First-principles data

Compound	System	Method	Remark	Result
the reaction CH2C* → CH2* + C* on Ni/Si-terminated NiSi(111)	-	harmonic transition-state theory on RPBE//rev-vdW-DF2	the surface itself rearranges; the saddle has no imaginary mode on a rigid slab	log10(k_rev/s⁻¹) at 300 °C, per site at unit coverages -3.0
Co/Si-terminated CoSi(100) with adsorbed CH3C(CH3)NC(CH3)N	-	r2SCAN+rVV10//rev-vdW-DF2	the same calculation in rev-vdW-DF2 missed its lab check; the energy of spin polarization is rev-vdW-DF2's; the slab's lower magnetic state isn't used	formation energy w.r.t. CH4(g) + NH3(g) + H2(g) 4.83 eV
gaseous CoMe	name: methylcobalt	B2GP-PLYP-D3(BJ)//ωB97X-D3(BJ)	not checked against measurements; a ground state's spin is unsure; spin-contaminated; an electronic state is unsure	vertical detachment energy (VDE) of the anion 0.80 eV
the aqueous reaction CH3C(O)OOH + Ge(OH)2(SiH3)2 → CH3COOH + Ge(OH)2(SiH3)(OSiH3)	undissociated molecules at 1 mol/L in pure water, no explicit solvent	DLPNO-CCSD(T)/CBS//B3LYP-D4 plus ωB97M-V/SMD solvation	checked against only a few measurements	change in Gibbs energy on reaction at 25 °C -465.9 kJ/mol